DFT results

crystal	space group	case	theory	result	observed
Ca1 F6 Hf1	Fm3̄m	-	r²SCAN+rVV10+SOC	mean atomic volume 19.1 Å^3/atom	-
Al2 N1 P1	P3m1	+0.8% isotropic strain within the (112̄0) plane	HSEsol	computed direct band gap 0.171 eV; strain-induced change in total energy 1.936 meV per atom; average in-plane stress (tensile positive) 2.578 GPa	-
Ba1 Cu2 O3 Se1 Ti1	P1	-	rev-vdW-DF2	directional harmonic mean hole mass ⟨1/mh*⟩⁻¹ 3.728 m_0	-
Au2 Mn1	I4/mmm	with the lattice vectors of TiAu₂	TM	density of states N(E) averaged over approximately EF ± 0.2 eV 0.325 states/eV per atom; mean carrier speed at the Fermi energy 8.055 10⁵ m/s; spin polarisation near the Fermi level -4.66 %; largest on-site spin moment 3.910 Bohr magnetons	unstrained Au2 Mn1 (CaC2 type, I4/mmm): ordered moment = 3 μB (for Mn)
B1 Be2 F2 Fr1 O3	R32	-2% isotropic strain within the (0001) plane	PET-MAD-S 1.6+D3(BJ) (machine-learned potential)	mean atomic volume 13.8 Å^3/atom	-
AgAuSn	I4mm	-	HISS	frequency of the lowest Γ-point optical mode (negative values denote imaginary frequencies) 67.77 cm-1	-
scheelite SrWO4	I41/a	+1.5% uniaxial strain along [110], other dimensions held	hybrid DFT (HSE06)	computed electronic band gap 6.05 eV	-
Al1 Co1 Ir1 Zr1	F4̄3m	+2.4% isotropic strain within the (001) plane	BEEF-vdW	mean atomic volume 15.7 Å^3/atom	-